Compound & Symmetry & System & Method & Average outward displacement of the defect's nearest neighbors [Å] & Maximum atomic displacement in the host lattice [Å] \\
\hline
Ba6Ga5N & R-3c & neutral Ga vacancy (3-fold site), 24-atom cell & r2SCAN & -0.013 & 0.096 \\
orthorhombic Cu3 Ga4 In1 O8 & Pmm2, orthorhombic & neutral oxygen vacancy (V_O) (site 2 of 4), simulation box of 32 atoms & r2SCAN & -0.040 & 0.152 \\
trigonal Cs1 F6 Na1 Pb1 & P312, trigonal & neutral fluorine vacancy (V_F), simulation box of 27 atoms & HSE06 & 0.219 & 0.355 \\
rhombohedral Bi1 Mg2 O6 Rh1 & R3, rhombohedral & neutral bismuth vacancy (V_Bi), simulation box of 40 atoms & r2SCAN & 0.116 & 0.297 \\
tetragonal Al4 Ni1 Rh3 & P4/mmm, tetragonal & neutral rhodium on the aluminum site (Rh_Al) (8-fold site), simulation box of 32 atoms & r2SCAN & 0.050 & 0.056 \\
tetragonal Al1 Nb1 Pd14 & P4/mmm, tetragonal & neutral palladium vacancy (V_Pd) (site 4 of 5), simulation box of 32 atoms & r2SCAN & -0.059 & 0.095 \\
monoclinic Ag6 Pt5 & Cm, monoclinic & neutral silver vacancy (V_Ag) (site 6 of 6), simulation box of 33 atoms & r2SCAN & -0.044 & 0.104 \\
rhombohedral C7 Hf2 Zr5 & R-3m, rhombohedral & neutral carbon vacancy (V_C) (site 3 of 4), simulation box of 42 atoms & r2SCAN & 0.113 & 0.116 \\
cubic Co1 Ga1 Ru1 Ta1 & F-43m, cubic & neutral ruthenium vacancy (V_Ru), simulation box of 32 atoms & r2SCAN & -0.094 & 0.109 \\
trigonal Mo3 S6 Se2 V1 & P3m1, trigonal & neutral molybdenum vacancy (Vac_Mo) (site 2 of 3), simulation box of 36 atoms & rVV10 & 0.001 & 0.162 \\
WMoSSe3 & P21/m & neutral W vacancy, 24-atom cell & r2SCAN+D3(BJ) & 0.027 & 0.525 \\
Sc2Rh6B & Fm-3m & neutral Sc vacancy, 36-atom cell & r2SCAN & -0.044 & 0.048 \\